Q: What does RPBE//rev-vdW-DF2 give for the reaction AlI3* → AlI2* + I* on Al/Ni-terminated NiAl(110) precovered with 3.0 Me-amd per nm² (1.64 nm² cell, Me-amd: N,N'-dimethylacetamidinate) (remark: a pose with a barely broken bond is lower; an adsorbed state may be short-lived; it may split as it lands; no saddle, as the path falls straight to the products; the reactant is unbound in this method, so this means little)?
A: The top of the proposed energy profile, referenced to the adsorbed reactant is 2.97 eV.

Task: estimate the rev-vdW-DF2 result for the reaction Sc(acac)3* → Sc(acac)2* + acac* on Al/Sc-terminated Al3Sc(111) precovered with 2.5 CH3CH(CH2)CH3 per nm² (2.03 nm² cell, acac: acetylacetonate) (remark: this method missed its lab check on clean surfaces' barriers; the layer rearranges into a higher form than its reference, and a lower one may exist; no saddle, and the path may rise further).
Answer: top of the proposed energy profile, referenced to the adsorbed reactant 1.94 eV and apparent barrier along the proposed path, referenced to the gas-phase reactant -0.41 eV

Q: What does optB88-vdW//rev-vdW-DF2 give for scission of surface-bound Hf(NH3)Cl4 into surface-bound HfCl4 and NH3 on the Hf/N termination of HfN(100) (remark: the same calculation in rev-vdW-DF2 missed its lab check; no saddle was found on the path)?
A: The top of the proposed energy profile, referenced to the adsorbed reactant is 1.19 eV.

Q: What does rev-vdW-DF2 give for the reaction Al(N(CH3)2)2(acac)* → Al(N(CH3)2)2* + acac* on Al/Cu-terminated η2-CuAl(001) (axes b < c < a) (acac: acetylacetonate) (remark: this method missed its lab check; no saddle, and the path may rise further)?
A: The top of the proposed energy profile, referenced to the adsorbed reactant is 1.34 eV and the apparent barrier along the proposed path, referenced to the gas-phase reactant is -1.83 eV.